Crystal, System, Method, Remark, Result
a-In-Ga-O (cation ratio In:Ga = 1:1), "In atom (bonded to 6 O; 3.56 Å from the defect) at an O vacancy holding one H (charge -1; as H on metal; the missing O was bonded to 1 In and 3 Ga; nearest metals In at 1.5 Å, Ga at 1.7 Å, Ga at 2.1 Å, Ga at 2.7 Å and Ga at 3.0 Å)", LAK on r2SCAN geometries, "such values missed their lab check, which had only other elements; a learned potential made the glass; metals trap two of the electrons, and in HSE06 such forms are almost never as stable as charge +1; includes a lasting rearrangement of the glass", ¹¹⁵In C_Q 170 MHz
amorphous indium gallium zinc oxide with an atomic ratio of In:Ga:Zn = 3:2:1, "In atom (with a share of the trapped electrons; neighbours O at 2.10, 2.16 and 2.29 Å; nearest metal In at 2.99 Å; 2.49 Å from the defect) at interstitial H (charge -1; as a hydroxyl; nearest metals In at 2.5 Å, In at 2.6 Å, Ga at 2.6 Å, In at 2.6 Å and In at 2.8 Å)", HSE06 on r2SCAN geometries, "such values missed their lab check, which had only other elements; a learned potential made the glass; it may ionize in a larger cell; metals trap two of the electrons, and in HSE06 such forms are almost never as stable as charge +1", ¹¹⁵In C_Q 346 MHz; electric field gradient asymmetry parameter 0.50
amorphous indium gallium zinc oxide with an atomic ratio of In:Ga:Zn = 1:4:1, "In atom (bonded to 5 O; 3.37 Å from the defect) at interstitial H (charge -1; as H on metal; nearest metals In at 1.9 Å, Ga at 1.9 Å, Zn at 2.6 Å, Ga at 2.8 Å and Zn at 3.1 Å)", LAK on r2SCAN geometries, "such values missed their lab check, which had only other elements; a learned potential made the glass; usually not the lowest form at this charge; includes a lasting rearrangement of the glass", ¹¹⁵In C_Q -156 MHz
a-In-Ga-O (cation ratio In:Ga = 2:1), "In atom (bonded to 5 O; 3.62 Å from the defect) at an O vacancy (charge +2; the missing O was bonded to 1 In and 2 Ga; nearest metals Ga at 2.1 Å, In at 2.2 Å, Ga at 2.6 Å, Ga at 2.8 Å and In at 3.6 Å)", LAK on r2SCAN geometries, "such values missed their lab check, which had only other elements; a learned potential made the glass; includes a lasting rearrangement of the glass; the sign means little, as η is near 1", ¹¹⁵In C_Q -306 MHz